{"compound": "L12 NbIr3", "system": "Cd dopant on an Ir site, 1 out of 24", "method": "r2SCAN meta-GGA", "substitution energy [eV]": 2.1}